Calculated properties

1. Ce-doped m-ZrO2 (P21/c), 3.12 cat% Ce, zero external stress, random alloy modelled by one Zr31CeO64 SQS: HSE06 on r2SCAN+rVV10 geometries (remark: not checked against measurements) highest occupied energy level vs. that of the polar Pca2_1 polymorph, aligned on the anions -0.01 eV, CBM position referenced to the CBM of the polar Pca21 phase, using anion alignment 0.07 eV
2. a-GaZnO (Ga:Zn = 2:1), metal with a share of the trapped electrons at an O vacancy holding one H (charge -1; with two electrons trapped on metals): LAK ΔSCF on r2SCAN geometries (remark: not checked against measurements; a learned potential made the glass; some sites include a lasting rearrangement of the glass; most sites are probably less stable than at charge +1) 1σ spread of the Ga 2p core-level binding-energy shift over 11 sites where that atom is Ga 0.17 eV
3. gas-phase reaction GeMe3(NEtMe) → GeMe3(NHMe) + C2H4: PBE0-D3(BJ) transition-state imaginary wavenumber (magnitude) 996 cm-1, TS C-H bond distance (cleaving bond) 1.707 Å, TS N-C bond distance (cleaving bond) 1.552 Å, d(N-H) of the forming bond in the transition state 1.146 Å
4. clean TiN(100) surface, N atom (bonded to 3 C, and to Ti of the surface) of intact adsorbed NEt3, adsorption density 0.86 nm⁻²: RPBE ΔSCF on r2SCAN+rVV10 geometries (remark: its lab check passed, but had no case like this; the hole is probably overscreened in this small cell) N 1s core-level binding energy relative to E_F (calibrated against one experimental peak) 400.93 eV, nitrogen 1s core-electron binding energy shift (ΔCEBE) from the same level in the substrate 3.71 eV
5. β-Ga2O3 (C2/m) with Sn on 1.67% of the Ga sites (6.3×10²⁰ cm⁻³), periodic array of neutral dopants, site beside 6 O, at the undoped r2SCAN lattice, site symmetry m, no spin-orbit coupling: r2SCAN (remark: not checked against measurements) ΔE_VBM (doped minus undoped, host cores aligned) -0.026 eV, valence-band-edge spectral weight after doping 98 %, proportion of the VBM wavefunction residing on Sn 0.0 %, shift of the conduction band minimum on doping, referenced to the host atomic cores -0.070 eV, spectral weight retained by the conduction band edge 99 %, Sn share of the CB edge 2.3 %
6. Si-doped layered hexagonal Al0.67Sc0.33N with charge-compensating cation vacancies (Si on 6.25%, vacancies on 2.08% of cation sites), layers held flat, zero external stress, random alloy modelled by one Al28Sc16Si3N48 SQS: r2SCAN+rVV10 mean Bader net atomic charge on aluminum 2.51 e, mean Bader net atomic charge on scandium 1.88 e, mean Bader net atomic charge on silicon 3.11 e, mean Bader net atomic charge on nitrogen -2.28 e
7. product complex of the gas-phase ligand exchange Ru(CH3)Cp(CO)2 + BH3 → RuHCp(CO)2 + BH2CH3, S = 0: PW6B95-D3(BJ)//ωB97X-D3(BJ) (remark: not checked against measurements) enthalpy at 298 K with respect to the infinitely separated reactants -112.8 kJ mol⁻¹
8. La atom dissolved interstitially in amorphous SiBCN with 8% H content, total charge +1, E_F halfway between the band edges, sample mean over cells with the metal at each cell's lowest-energy site: HSE06 on r2SCAN geometries (remark: not checked against measurements; the glass is a bond-switching model; the guest binds to a flaw of the glass in some cells; the glass settled further in some cells) solution energy referenced to the isolated La atom -7.30 eV
9. GaOF⁺ → GaO⁺ + F (gas phase): ωB97M-V//ωB97X-D3(BJ) (remark: not checked against measurements; unsure, as CCSD(T) disagrees) D(0 K) 3.90 eV
10. silicon in #194, Si-site Ga substitution at the I3 (T2) fault lying in the (0001) plane, -1 charge state, referenced to the corresponding site in the bulk: PBEsol on rescaled r2SCAN geometries (VASP) (remark: not checked against measurements) relative energy of the site with local hexagonal stacking at a distance of 1.2 Å from the middle of the fault 0.006 eV, segregation energy in a cubic-stacked layer 2.0 Å from the fault centre 0.025 eV, relative energy of the site with local hexagonal stacking at a distance of 5.1 Å from the middle of the fault 0.005 eV
11. bare a-InGaZnO4, etch step *Ga + *OH + HBr(g) → *Ga-Br + H2O(g) (HBr turning OH into H2O, with its Br going to Ga; once the site has reacted with 1 HBr), surface unit cell of 1.16 nm²: RPBE//r2SCAN+rVV10 (remark: not checked against measurements; one patch of a glass that a learned potential made; other bonds change too) ΔE_rxn (separated reactants → separated products, most favourable site found) -0.85 eV
12. gas-phase dissociative electron attachment e⁻ + MoCl(NMe2) → Mo(NMe2)⁻ + Cl: B2GP-PLYP-D3(BJ)//ωB97X-D3(BJ) (remark: not checked against measurements; spin-contaminated) 0 K thermochemical limit for the reaction 4.15 eV